Calculated properties

HfO2(001) (monoclinic, hydroxylated, bridging OH at 7.6 nm⁻²), surface O atom (bonded to 2 Hf; 0.8 Å below the adsorbate-free surface's top heavy atom) beside reacted hexafluorobutadiene (turned into C4HF6 (with H from the slab, on Hf and O)), 0.95 nm⁻² coverage; r2SCAN ΔSCF on r2SCAN+rVV10 geometries (remark: its lab check passed, but had no case like this; other products may be lower); O 1s core ionization energy (relative to the vacuum level of the surface with no adsorbate, calibrated using one experimental peak) 534.17 eV; oxygen 1s core-electron binding energy shift (ΔCEBE) from the same level in the substrate -1.13 eV; O 1s initial-state shift vs. the substrate line -1.15 eV; final-state (screening) contribution to the O 1s binding energy shift from the substrate line 0.02 eV
clean (0001)-oriented α-Al2O3 surface, surface O atom (bonded to 2 Al, and to Si of the adsorbate; 0.3 Å above the adsorbate-free surface's top heavy atom) beside intact adsorbed SiH3Cl, 0.73 nm⁻² coverage; r2SCAN ΔSCF on r2SCAN+rVV10 geometries (remark: its lab check passed, but had no case like this; partly dissociated, with a bond stretched by over 18%; at best metastable, as a reacted form is lower; a bond of the surface opens); O 1s core ionization energy (relative to the vacuum level of the surface with no adsorbate, calibrated using one experimental peak) 537.38 eV; oxygen 1s core-electron binding energy shift (ΔCEBE) from the same level in the substrate 2.04 eV; O 1s initial-state shift vs. the substrate line 1.87 eV; final-state (screening) contribution to the O 1s binding energy shift from the substrate line 0.17 eV
α-cristobalite SiO2(101) surface with 4.9 single silanol groups per nm², surface O atom (bonded to H and Si, and to Ga of the adsorbate; donating an H bond to O; 0.1 Å below the adsorbate-free surface's top heavy atom) beside the adsorbed product of the step O-GaMe2* + NH3 → O-GaMe(NH2)* + CH4 (earlier: GaMe3 binds at O-H and loses Me as CH4), 0.61 nm⁻² coverage; r2SCAN ΔSCF on r2SCAN+rVV10 geometries (remark: its lab check passed, but had no case like this; the product may have lower forms); O 1s core ionization energy (relative to the vacuum level of the surface with no adsorbate, calibrated using one experimental peak) 539.41 eV; oxygen 1s core-electron binding energy shift (ΔCEBE) from the same level in the substrate 1.44 eV; O 1s initial-state shift vs. the substrate line 1.33 eV; final-state (screening) contribution to the O 1s binding energy shift from the substrate line 0.11 eV
clean m-ZrO2(-111), surface O atom (bonded to 3 Zr, and to Hf of the adsorbate; 0.5 Å below the adsorbate-free surface's top heavy atom) beside the adsorbed product of the step Hf(NMe2)3* → Hf(NMe2)2* + NMe2* (earlier: Hf(NMe2)4 dissociates at its bond to NMe2), 0.75 nm⁻² coverage; PBEsol ΔSCF on r2SCAN+rVV10 geometries (remark: its lab check passed, but had no case like this; the product may have lower forms); O 1s core ionization energy (relative to the vacuum level of the surface with no adsorbate, calibrated using one experimental peak) 536.15 eV; oxygen 1s core-electron binding energy shift (ΔCEBE) from the same level in the substrate 0.81 eV